r2SCAN+rVV10 predicts that cubic LiSn2S4 (Fd-3m) has a density of 4.07 g/cm³, an energy above competing phases of 41 meV/atom, a cohesive energy of 3.69 eV/atom and a states at Fermi level of 0.37 per eV per atom.

r2SCAN predicts that TiCu4Si (Cmcm) has a density of 7.25 g/cm³, an energy above competing phases of 20 meV/atom, a cohesive energy of 4.42 eV/atom and a states at Fermi level of 0.37 per eV per atom.

r2SCAN gives orthorhombic ReAlSi (Fdd2) a density of 9.95 g/cm³, an energy above competing phases of 91 meV/atom and a cohesive energy of 5.70 eV/atom.

r2SCAN+rVV10 predicts that orthorhombic Ag2SiTe2Se (Cmc2_1) has a density of 5.74 g/cm³, an energy above competing phases of 69 meV/atom and a cohesive energy of 3.26 eV/atom.

r2SCAN+rVV10 gives VTe3 (Cmcm) a density of 7.14 g/cm³, an energy above competing phases of 162 meV/atom, a cohesive energy of 3.36 eV/atom and a states at Fermi level of 0.38 per eV per atom.

r2SCAN predicts that tetragonal Cs2LiVO4 (I-4) has a density of 4.47 g/cm³, an energy above competing phases of 43 meV/atom and a cohesive energy of 4.78 eV/atom.

r2SCAN+rVV10 gives trigonal GaSeCl (P3m1) a density of 3.96 g/cm³, an energy above competing phases of 8 meV/atom and a cohesive energy of 3.38 eV/atom. Experiment gives GaSeCl (phase not stated) a density of 3.54 g/cm³.

r2SCAN predicts that LiSc2Ag (F-43m) has a density of 4.46 g/cm³, an energy above competing phases of 226 meV/atom, a cohesive energy of 3.05 eV/atom and a states at Fermi level of 0.17 per eV per atom.

PBEsol predicts that rhombohedral TiMoB2C (R3m) has a density of 6.49 g/cm³, an energy above competing phases of 137 meV/atom and a states at Fermi level of 0.54 per eV per atom.

r2SCAN predicts that HfTaW3Re (R3m) has a density of 17.39 g/cm³, an energy above competing phases of 126 meV/atom, a cohesive energy of 7.75 eV/atom and a states at Fermi level of 0.56 per eV per atom.

r2SCAN predicts that tetragonal ZnSc8Hf4Zr2N15 (I4/m) has a density of 7.40 g/cm³, an energy above competing phases of 39 meV/atom, a cohesive energy of 6.73 eV/atom and a states at Fermi level of 0.18 per eV per atom.

rev-vdW-DF2 predicts that cubic nitrogen(III) fluoride (Fd-3) has a density of 1.61 g/cm³ and an energy above competing phases of 9 meV/atom.

r2SCAN gives cubic YMnCo4 (F-43m) a density of 7.53 g/cm³, an energy above competing phases of 32 meV/atom, a cohesive energy of 4.48 eV/atom and a states at Fermi level of 1.10 per eV per atom.

r2SCAN gives orthorhombic tin monoselenide (Pnma) a density of 5.80 g/cm³, an energy above competing phases of -88 meV/atom and a cohesive energy of 3.35 eV/atom. When it is measured, the density is 6.18 g/cm³ (orthorhombic) and the cohesive energy is 619 kJ/mol (heats of formation).

r2SCAN+rVV10 predicts that cubic Sc3PS3 (Pm-3m) has a density of 3.12 g/cm³, an energy above competing phases of 111 meV/atom and a cohesive energy of 5.59 eV/atom.

r2SCAN gives orthorhombic CoNi2Si6 (Immm) a density of 5.01 g/cm³, an energy above competing phases of -3 meV/atom, a cohesive energy of 5.09 eV/atom and a states at Fermi level of 0.12 per eV per atom.

r2SCAN predicts that trigonal In2MoO6 (P321) has a density of 6.37 g/cm³, an energy above competing phases of 53 meV/atom and a cohesive energy of 4.97 eV/atom.

r2SCAN gives ScGaNb2O8 (P2) a density of 5.33 g/cm³, an energy above competing phases of 11 meV/atom and a cohesive energy of 6.49 eV/atom.

r2SCAN predicts that monoclinic Co2Ni5Si14 (C2/m) has a density of 5.00 g/cm³, an energy above competing phases of 0 meV/atom, a cohesive energy of 5.08 eV/atom and a states at Fermi level of 0.11 per eV per atom.

r2SCAN gives tetragonal ThZnSbN (P4/nmm) a density of 8.48 g/cm³, an energy above competing phases of -68 meV/atom and a cohesive energy of 4.85 eV/atom.

r2SCAN+U gives monoclinic Ni11O12 (C2/m) a density of 6.46 g/cm³, an energy above competing phases of 28 meV/atom and a states at Fermi level of 0.10 per eV per atom.

r2SCAN+rVV10 predicts that orthorhombic Cs2TlInAs2 (Ibam) has a density of 5.82 g/cm³, an energy above competing phases of 32 meV/atom and a cohesive energy of 2.61 eV/atom.

r2SCAN+U predicts that Cs5NiO2(O2)2 (P-1) has a density of 4.56 g/cm³ and an energy above competing phases of 12 meV/atom.

r2SCAN+rVV10 predicts that orthorhombic ZnBeTe2 (Pna2_1) has a density of 5.46 g/cm³, an energy above competing phases of 10 meV/atom and a cohesive energy of 3.13 eV/atom.

r2SCAN+rVV10 predicts that Sc4Se3S2 (C2/m) has a density of 4.18 g/cm³, an energy above competing phases of 39 meV/atom, a cohesive energy of 5.49 eV/atom and a states at Fermi level of 0.41 per eV per atom.

r2SCAN+rVV10 gives orthorhombic DyScSe3 (Pnma) a density of 6.18 g/cm³ and an energy above competing phases of 6 meV/atom.

r2SCAN+rVV10 gives monoclinic KTiO(NO3)3 (P2_1) a density of 2.32 g/cm³, an energy above competing phases of 17 meV/atom and a cohesive energy of 4.40 eV/atom.

r2SCAN+U predicts that beta'-samarium molybdate has a density of 4.38 g/cm³ and an energy above competing phases of 15 meV/atom. As measured, Sm2Mo3O12 (phase not stated) has a density of 5.36 g/cm³.

r2SCAN predicts that rhombohedral HfMoC2 (R-3m) has a density of 10.99 g/cm³, a cohesive energy of 7.33 eV/atom and a states at Fermi level of 0.305 per eV per atom.

r2SCAN gives tetragonal Be2GeSiN4 (I-4) a density of 4.15 g/cm³, an energy above competing phases of 7 meV/atom and a cohesive energy of 5.49 eV/atom.

r2SCAN+U gives rhombohedral Mg15NiO16 (R-3m) a density of 3.80 g/cm³ and an energy above competing phases of 3 meV/atom.

PBEsol predicts that tetragonal CaRe4B4 (P4_2/n) has a density of 12.08 g/cm³, an energy above competing phases of 30 meV/atom and a states at Fermi level of 0.45 per eV per atom.